Computed values

[r²SCAN-D4//ωB97X-D3(BJ)] gas-phase dissociative ionization e⁻ + Zr(OEt)4 → Zr(OEt)3 + OEt⁺ (rearranged) + 2 e⁻ (remark: not checked against measurements): thermodynamic threshold (T = 0 K) = 11.02 eV
[CCSD(T)//ωB97X-D3(BJ)] the gas-phase dissociative ionization e⁻ + BeI → Be⁺ + I + 2 e⁻ (remark: not checked against measurements): thermodynamic threshold (T = 0 K) = 11.47 eV
[r²SCAN-D4//ωB97X-D3(BJ)] electron-induced heterolytic cleavage CH3 → CH2⁺ + H⁻ in the gas phase (remark: not checked against measurements): thermodynamic threshold (T = 0 K) = 14.55 eV
[PBE0-D3(BJ)//ωB97X-D3(BJ)] gas-phase dissociative electron attachment e⁻ + n-C3F7I → n-C3F7⁻ + I, parent molecule: heptafluoro-1-iodopropane (remark: not checked against measurements): thermodynamic threshold (T = 0 K) = 0.37 eV